crystal & symmetry & case & theory & remark & result \\
\hline
gas-phase reaction Ni(dmamp)2 + NH3 → Ni(NH2)(dmamp) + Hdmamp & - & dmamp: 1-dimethylamino-2-methyl-2-propoxo & PBE0-D3(BJ) & a ground state's spin is unsure & absolute wavenumber of the transition state's imaginary normal mode 957 cm^-1; d(N-H) of the breaking bond in the transition state 1.242 Å; d(Ni-O) of the breaking bond in the transition state 2.409 Å; d$_{TS}$(O-H), forming bond 1.247 Å; d$_{TS}$(Ni-N), forming bond 2.016 Å \\
monoclinic InGaZnO$_{4}$ (IGZO) & P2/m, no. 10 & Ca$_{i}$ center, with its cations ordered, in the lowest form on its migration path & r²SCAN & a rival form or path lies close; not checked against measurements & ΔV$_{rel}$ (q = +2, E$_{F}$ = E$_{V}$) 28.9 Å^3; relaxation volume in charge state +2 with the Fermi level at the conduction band minimum 35.3 Å^3 \\
bare Si(100), with buckled dimers (p(2×2)) & - & one impact of a neutral 50 eV Ar atom, incident along the normal, aimed at a point 0.1 Å from the highest Si atom, on a line that passes 0.10 Å from Si at the top and 1.82 Å from Si 1.4 Å below the top, slab at 0 K, depths below the host's highest atom, negative above it & r2SCAN molecular dynamics & one trajectory, not a mean & depth z of the projectile 33.1 fs into the simulation -0.56 Å; depth z of the projectile 65.4 fs into the simulation -0.04 Å; depth z of the projectile 148.3 fs into the simulation 0.52 Å; depth z of the projectile 226.3 fs into the simulation 0.09 Å; depth z of the projectile 283.3 fs into the simulation -0.99 Å; depth z of the projectile 337.3 fs into the simulation -2.17 Å \\
slab of GaN with Si$_{3}$N$_{4}$-covered polar faces & - & Si atom (bonded to 3 N at 1.68 to 1.73 Å and 1 Si at 2.30 Å; 2.0 Å from the defect's centre; 5.1 Å into the amorphous Si3N4 from the interface at the N face (000-1) of GaN) at an N vacancy (charge 0; spin moment 1 μB; 5.1 Å into the amorphous Si3N4 from the interface at the Ga face (0001) of GaN) in a stack & HSE06 ΔSCF & atoms' shifts narrowly missed their lab check; one small model of the interface; the mean of any spin-split line; includes a wider rearrangement of the stack; atoms move off their sites; the frozen core made Si's shifts 12% too large in test molecules & Si 2p BE shift vs. the same atom without the defect -1.13 eV \\
the gas-phase dissociative ionization e⁻ + Sn(dmamp)2 → Sn(dmamp)⁺ + dmamp + 2 e⁻ & - & dmamp: 1-dimethylamino-2-methyl-2-propoxo & r2SCAN-D4//ωB97X-D3(BJ) & not checked against measurements & reaction threshold energy from thermochemistry at 0 K 9.03 eV \\
otherwise unpassivated Ge(001)-(2×1) & - & reaction PH2* → PH* + H* (decomposition of an adsorbed fragment; the group's H moves to a surface Ge atom that is bonded to its site, and its P atom bonds to a surface Ge atom that is bonded to its site) at neighbouring atoms of two dimers in one row (Ge-PH2 and Ge-H), 2.56 nm² cell & HSE06-D3(BJ)//r2SCAN+rVV10 & r2SCAN+rVV10 missed its lab check on barriers & activation energy barrier (E$_{a}$) 0.95 eV; reverse activation barrier E$_{a}$(rev) 0.99 eV \\
NiCl2(10-14) & - & ligand transfer Cl* + Si(CH3)3(NMe2) → NMe2* + SiCl(CH3)3, which hands NMe2 to a top Ni atom (originally bonded to 5 Cl), 1.44 nm² cell & HSE06-D3(BJ)//r2SCAN+rVV10 & r2SCAN+rVV10 missed its lab check on barriers; includes a rearrangement after desorption; its electronic state is in doubt & overall barrier including desorption (largest rise from any state to a later one) 2.02 eV \\
gas-phase dissociative electron attachment e⁻ + Mo(iPrCp)H → Mo(iPrCp)⁻ + H & - & - & PBE0-D3(BJ)//ωB97X-D3(BJ) & not checked against measurements; a ground state's spin is unsure & reaction threshold energy from thermochemistry at 0 K 2.09 eV \\
(001)-oriented o-HfO$_{2}$ (Pca2_1) between two shorted LaNiO$_{3}$(001) electrodes terminated by LaO planes & - & 8 cation planes thick, cubic perovskite LaNiO3 strained to fit the film, abrupt single-domain model, polarization counted from cubic fluorite & PBEsol on r2SCAN+rVV10 geometries & not checked against measurements; the electrode is strained by up to 6.6%; an electrode reconstructed & out-of-plane E-field in the film (negative if depolarizing) -1.6 MV/cm \\
Cu (111), bare & - & bis(ethylcyclopentadienyl)ruthenium adsorbed on a full inhibitor layer of 1,3-dimethylimidazol-2-ylidene (bound by IMe → C5H7N2* + ½ H2; 3.4 per nm²), 1.48 nm² cell & transition-state theory on rev-vdW-DF2//r2SCAN+rVV10 & not checked against measurements; with estimated vibrations & log10[k$_{des}$,mol (s⁻¹)] at 150 °C 12.3 \\
reaction cyclo[CH2CHCHCHCHCH]* → C6H6* + H* on Ru/Si-terminated CsCl-type RuSi(110) & - & - & RPBE//rev-vdW-DF2 & - & intrinsic activation energy of the surface step, from the adsorbed reactant 0.71 eV \\
wurtzite ZnO alloyed with Be at 25% of the cation sites & - & stress-free, one quasi-random Zn36Be12O48 cell, single domain & HSE & the same calculation in r2SCAN+rVV10 missed its lab check & piezoelectric tensor component d$_{31}$ -3.0 pm/V; piezoelectric tensor component d$_{15}$ -6.4 pm/V \\
OH-terminated amorphous SiO$_{2}$ (4.1 OH nm⁻²) & - & bis(cyclopentadienyl)ruthenium adsorbed on a full inhibitor layer of acetic acid (bound by AcOH + OH* → C2H3O2* + H2O; 3.4 per nm²), less one molecule per cell,, 1.45 nm² cell, gas at 10 Pa & transition-state theory on optB88-vdW//r2SCAN+rVV10 & not checked against measurements; one patch of a glass that a learned potential made; the slab has a lower form; with estimated vibrations & log10(θ) at adsorption-desorption equilibrium for the intact molecule, 250 °C, reactions ignored -5.2 \\
amorphous InGaZnO_x (In/Ga/Zn molar ratio 2/1/1) & - & O atom (bonded to 2 In and 1 Ga; 3.91 Å from the defect) at an O vacancy (charge 0; the missing O was bonded to 3 In; nearest metals In at 1.7 Å, In at 1.9 Å, In at 2.3 Å, In at 3.1 Å and Ga at 3.3 Å) & r²SCAN & such values missed their lab check; a learned potential made the glass & oxygen-17 quadrupolar coupling C_Q 3.89 MHz; η (EFG) 0.70 \\
β-gallia & - & Al$_{Ga}$–v$_{Ga}$ pair, charge -1, spin 1, on the Ga site with 4 O at a mean 1.84 Å and the Ga site with 4 O at a mean 1.84 Å, about C2h symmetry, nucleus: Ga with 4 O at 1.82 to 1.86 Å, 4.28 Å from the atom with the most spin, mean of 2 alike & r2SCAN on HSE06 geometries & the isotropic part lacks core polarization; in a test radical the isotropic part was over 25% off the all-electron value & isotropic hyperfine parameter a(⁶⁹Ga) -2.90 MHz; dipolar hyperfine coupling T(⁶⁹Ga) (A∥ = A$_{iso}$ + 2T) 0.21 MHz \\
pair of neutral Lu and Pt atoms in vacuum & - & lowest electronic state found, relative to the separate atoms & scalar-relativistic Hartree-Fock & not checked against measurements & interaction energy ΔE$_{int}$ at 1 Å 278.4 eV \\
zinc-blende gallium(III) phosphide & - & v$_{Ga}$–v$_{P}$ pair, charge +2, spin 1, about Cs symmetry, nucleus: P with 4 Ga at 2.36 to 2.37 Å, 3.89 Å from the atom with the most spin, mean of 2 alike & HSE & - & Voronoi atomic spin population ρ 0.039 electrons; PAW-sphere s spin population of the atom 0.002 electrons; local p-channel spin population (PAW-sphere projection) 0.023 electrons \\
layer-ordered Sc-substituted GaN (layered hexagonal, no buckling allowed, 16.7 cation% Sc in total, all in alternate basal planes) & - & stress-free, Ga40Sc8N48 cell & r2SCAN+rVV10 & - & unit-cell parameter a 3.383 Å; c-axis lattice constant 4.585 Å \\
CH$_{3}$CH$_{2}$NHCH$_{3}$* → CH$_{3}$NHCH$_{2}$CH$_{2}$* + H* on Ni(111) & - & - & harmonic transition-state theory on optB88-vdW//rev-vdW-DF2 & the same calculation in rev-vdW-DF2 missed its lab check on barriers & lg(k$_{fwd}$/s⁻¹) at 200 °C 5.5; lg(k$_{fwd}$/s⁻¹) at 300 °C 6.7; lg(k$_{fwd}$/s⁻¹) at 400 °C 7.6; 300 °C reverse rate constant per site at unit coverages, log10(k/s⁻¹) 7.5; log10 of the reactive sticking probability at 300 °C -0.3 \\
splitting of surface-bound Si$_{2}$H$_{6}$ into 2 surface-bound SiH$_{3}$ fragments on rhodium(111) with a pre-existing chlorine coverage of 6.0 atoms per nm² & - & 1.01 nm² cell & harmonic transition-state theory on optB88-vdW//rev-vdW-DF2 & the same calculation in rev-vdW-DF2 missed its lab check on clean surfaces' barriers; the path may rise further; only an estimate, as no saddle converged; further bonds break past the saddle & log10 of the reactive sticking probability at 300 °C, assuming no blocking by the layer -0.1 \\
H interstitial in amorphous In-Ga-O (In:Ga = 1:2) & - & mean over samples & HSE & a learned potential made the glass; not checked against measurements; the RPA puts such levels lower in energy & (+1/-1) transition level below the conduction band minimum (most stable site for each charge state, hydride only for charge -1) -0.73 eV; defect level +1/-1 below E$_{C}$ (positive = below the CBM), with each charge state at its minimum-energy site -0.44 eV \\
non-crystalline In-Ga oxide of metal composition In:Ga = 1:1 & - & Ga atom (bonded to 4 O; 3.95 Å from the defect) at an O vacancy (charge +2; the missing O was bonded to 2 In and 1 Ga; nearest metals In at 2.2 Å, In at 2.4 Å, Ga at 2.8 Å, Ga at 3.1 Å and Ga at 3.4 Å) & HSE06 on r2SCAN geometries & such values missed their lab check; a learned potential made the glass; includes a lasting rearrangement of the glass & ⁷¹Ga quadrupole coupling C_Q (eQV_zz/h) 18.2 MHz \\
pair of neutral I and Ir atoms in vacuum & - & lowest electronic state found, relative to the separate atoms & scalar-relativistic LDA & not checked against measurements & interaction energy ΔE$_{int}$ at 0.9 Å 507.0 eV; interaction energy ΔE$_{int}$ at 1 Å 319.7 eV; interaction energy ΔE$_{int}$ at 1.1 Å 203.8 eV \\
pair of neutral Ga and W atoms in vacuum & - & lowest electronic state found, spin-unrestricted & scalar-relativistic PBE0 & unlike r2SCAN's & net number of unpaired spins at a separation of 1.1 Å 1 \\